Calculated properties

crystal & space group & theory & result \\
\hline
Ca4Rh7Bi6 & Im-3m & r2SCAN & formation energy per atom -0.56 eV atom⁻¹ \\
SrAs2S4 & P1 & HSE06 & calculated band gap E$_g$ 2.09 eV \\
ZrWO5 & C2/c & DD-r2SCANH with spin-orbit coupling & calculated band gap E$_g$ 5.52 eV \\
monoclinic PdHfTe$_2$ & P2$_1$/c & r2SCAN+rVV10 & shear modulus μ 14 GPa; elastic modulus 36 GPa \\